Calculated properties

HSE06 on r²SCAN geometries predicts that an O atom (bonded to 2 In and 1 Ga; 3.59 Å from the defect) at an O vacancy holding two H (charge 0; as two H on metals; the missing O was bonded to 2 In and 1 Zn; nearest metals In at 2.0 Å, In at 2.4 Å, Zn at 3.2 Å, Ga at 3.3 Å and Ga at 3.6 Å) in amorphous InGaZnO4 (a-InGaZnO4) (remark: such values missed their lab check; a learned potential made the glass) has a ¹⁷O QCC (C_Q) of 5.86 MHz. DFT (r2SCAN) gives an O atom (neighbours Zn at 1.91 Å (which has 4 O), Zn at 1.92 Å (4 O), In at 2.19 Å (4 O), Zn at 2.25 Å (4 O); 2.25 Å from the defect) at an O vacancy holding one H (charge +1; as H on metal; the missing O was bonded to 1 In, 1 Ga and 1 Zn; nearest metals Ga at 1.8 Å, In at 2.1 Å, Zn at 2.5 Å, Ga at 2.8 Å and Zn at 3.4 Å) in amorphous In-Ga-Zn oxide (In:Ga:Zn = 1:2:1) (remark: such values missed their lab check; a learned potential made the glass) a ¹⁷O QCC (C_Q) of -3.40 MHz and an asymmetry parameter η of the electric field gradient tensor of 0.83.